Calculated properties

Compound & System & Method & Remark & Result \\
\hline
amorphous In-Ga oxide (In:Ga = 3:1) & In atom (bonded to 6 O at 2.10 to 2.27 Å), defect-free, quenched sample 7 & DFT (r2SCAN) & such values missed their lab check, which had only other elements; a learned potential made the glass; the sign means little, as η is near 1 & ¹¹⁵In quadrupolar coupling constant C_Q -169 MHz; quadrupolar asymmetry 0.93 \\
amorphous indium-gallium oxide (1:1 In:Ga) & In atom (bonded to 7 O; to 6 O without the defect; 3.84 Å from the defect) at an O vacancy (charge +2; the missing O was bonded to 3 In and 1 Ga; nearest metals In at 2.0 Å, In at 2.1 Å, Ga at 2.3 Å, In at 2.5 Å and Ga at 3.3 Å) & HSE06 on r²SCAN geometries & such values missed their lab check, which had only other elements; a learned potential made the glass & ¹¹⁵In quadrupolar coupling constant C_Q -201 MHz \\
amorphous InGaZnO_x (In/Ga/Zn molar ratio 10/1/1) & In atom (bonded to 5 O; 3.57 Å from the defect) at interstitial H (charge +1; as a hydroxyl; nearest metals In at 2.5 Å, In at 2.6 Å, In at 2.6 Å, In at 2.8 Å and In at 3.1 Å) & DFT (r2SCAN) & such values missed their lab check, which had only other elements; a learned potential made the glass; includes a lasting rearrangement of the glass & ¹¹⁵In quadrupolar coupling constant C_Q 175 MHz; quadrupolar asymmetry 0.69 \\
amorphous In-Zn oxide (In:Zn = 5:1) & In atom (bonded to 5 O at 2.10 to 2.17 Å), defect-free, quenched sample 6 & HSE06 on r²SCAN geometries & such values missed their lab check, which had only other elements; a learned potential made the glass & ¹¹⁵In quadrupolar coupling constant C_Q 297 MHz \\
amorphous In-Zn oxide (In:Zn = 2:1) & In atom (bonded to 4 O and 1 H; to 5 O without the defect; 1.85 Å from the defect) at interstitial H (charge -1; as H on metal; nearest metals Zn at 1.8 Å, In at 1.9 Å, Zn at 2.3 Å, Zn at 2.9 Å and In at 3.5 Å) & HSE06 on r²SCAN geometries & such values missed their lab check, which had only other elements; a learned potential made the glass; usually not the lowest form at this charge & ¹¹⁵In quadrupolar coupling constant C_Q 278 MHz \\
amorphous In-Ga-Zn oxide (In:Ga:Zn = 3:2:1) & In atom (bonded to 6 O at 2.11 to 2.28 Å) (the lower in coupling of 2 such), defect-free, quenched sample 5 & HSE06 on r²SCAN geometries & such values missed their lab check, which had only other elements; a learned potential made the glass & ¹¹⁵In quadrupolar coupling constant C_Q 87 MHz \\
amorphous In2O3 & In atom (neighbours O at 2.15, 2.20, 2.26, 2.32 and 2.38 Å; H at 1.80 Å; nearest metal In at 3.33 Å; 1.8 Å from the defect) at an O vacancy holding one H (charge +1; as H on metal; the missing O was bonded to 4 In; nearest metals In at 2.0 Å, In at 2.4 Å, In at 2.5 Å, In at 2.6 Å and In at 3.4 Å) & HSE06 on r²SCAN geometries & such values missed their lab check, which had only other elements; a learned potential made the glass & ¹¹⁵In quadrupolar coupling constant C_Q -344 MHz; quadrupolar asymmetry 0.57 \\
amorphous indium-gallium oxide (1:5 In:Ga) & In atom (bonded to 6 O at 2.13 to 2.32 Å), pristine structure from quench run 8 & DFT (r2SCAN) & such values missed their lab check, which had only other elements; a learned potential made the glass & ¹¹⁵In quadrupolar coupling constant C_Q -138 MHz; quadrupolar asymmetry 0.58 \\